Simulation summary

With r²SCAN, we obtain for tetragonal CdCu₂Cl₄ in P4̄2m (on the lattice of Cu2ZnCl4) (remark: without LO-TO splitting) a top optical phonon of 293 cm⁻¹.
Calculations on hexagonal CuNiSr₂Sb₂ in P6̄m2 (+1.2% biaxial strain in the (0001) plane) with HSE yield a lowest optical phonon at the zone centre (negative if imaginary) of 60.78 cm⁻¹.
Calculations on monoclinic Ga₃RhY₂ in Cm with PET-OMAD-S (machine-learned potential) yield a volume of 19.1 Å³ per atom.
With vdW-DF3-opt1, we obtain for orthorhombic CdMg₃O₄ in Pmmm a volume of 10.5 Å³ per atom.
Calculations on trigonal In₂CCl₂ in P3̄m1 with PET-MAD-S 1.6 (machine-learned potential) (remark: without LO-TO splitting) yield a top optical phonon of 467 cm⁻¹.
With PBEsol+D3(BJ), we obtain for monoclinic Lu₃K₃Se₂S₄ in C2/m (remark: doubtful: it includes the strain energy of another functional's geometry) an energy of mixing from KLuSe2 and KLuS2 in the P-3m1 structure of 4.474 meV/atom.
Calculations on trigonal Ti₂TaS₅Se in P3m1 with HSE06+D3(BJ) yield an energy of formation of -1.34 eV per atom.
Calculations on trigonal Al₂ZrSr₂BaO₉ in P3̄m1 (+0.5% biaxial strain in the (0001) plane) with r²SCAN yield a lowest optical phonon at the zone centre (negative if imaginary) of 109.6 cm⁻¹.
With GAM, we obtain for cubic AlAgPdHf in F4̄3m a bulk modulus of 132 GPa.
Calculations on orthorhombic Ru₂WNbTa₂ in Cmmm (at 5 GPa) with MACE-MPA-0 (machine-learned potential) yield a lowest optical phonon at the zone centre (negative if imaginary) of 97.32 cm⁻¹.
With WC, we obtain for trigonal Zn₂Pd₂MgBa in P3̄m1 (+1% biaxial strain in the (11-20) plane) a volume of 21.1 Å³ per atom.
With GGA-PBEsol, we obtain for trigonal Al₂ZrSrBa₂O₉ in P3̄m1 a volume of 12.4 Å³ per atom.
With GGA-PBEsol, we obtain for tetragonal ScYO₂H₂ in P4̄m2 (remark: without LO-TO splitting) a top optical phonon of 1229 cm⁻¹.
Calculations on tetragonal K₂RbCsS₂ in P4mm with HSE12 yield a calculated smallest direct gap of 3.482 eV.
With r2SCAN-L, we obtain for ZrInAl2 in P4/mmm a volume of 18.7 Å³ per atom.
With HISS, we obtain for rhombohedral Mo₃CrZrTa in R3m a lowest optical phonon at the zone centre (negative if imaginary) of 141.6 cm⁻¹.